{"compound": "Hf3Co2Ni2Si5", "space_group": "Pmm2", "system": "at 8 GPa", "method": "r2SCAN", "V/N [Å³ per atom]": 14.5}
{"compound": "Ba4SnGe3O12", "space_group": "P1", "system": "+2% biaxial strain in the (001) plane", "method": "r2SCAN", "V/N [Å³ per atom]": 17.8}
{"compound": "BaPtSi₃", "space_group": "#107", "method": "rMS-RPBEl", "V/N [Å³ per atom]": 19.5}
{"compound": "AlFe₄Si₂V", "space_group": "#160", "system": "-1.6% uniaxial strain along [0001]", "method": "CHGNet 0.3.0 (machine-learned potential)", "V/N [Å³ per atom]": 11.0}
{"compound": "Sc5PSe4", "space_group": "I4/m", "system": "at 8 GPa", "method": "SevenNet-l3i5 (machine-learned potential)", "V/N [Å³ per atom]": 18.8}
{"compound": "TiNb2", "space_group": "Cmcm", "system": "-2% biaxial strain in the (100) plane", "method": "SevenNet-l3i5 (machine-learned potential)", "V/N [Å³ per atom]": 17.6}
{"compound": "N₂Sn₃Ta₂Zr₃", "space_group": "#69", "method": "r2SCAN", "V/N [Å³ per atom]": 18.3}
{"compound": "B₄C₂CoIr₃La₂", "space_group": "#21", "method": "SevenNet-l3i5 (machine-learned potential)", "V/N [Å³ per atom]": 12.9}
{"compound": "Br₂ISn", "space_group": "#12", "method": "MACE-MPA-0+D3(BJ) (machine-learned potential)", "V/N [Å³ per atom]": 42.8}
{"compound": "AlAsCsH", "space_group": "#156", "method": "PBEsol", "V/N [Å³ per atom]": 24.1}
{"compound": "CrPt₇", "space_group": "#139", "method": "r2SCAN", "V/N [Å³ per atom]": 15.1}
{"compound": "In3Ga2As3Sb2", "space_group": "Imm2", "method": "SevenNet-0 (machine-learned potential)", "V/N [Å³ per atom]": 29.7}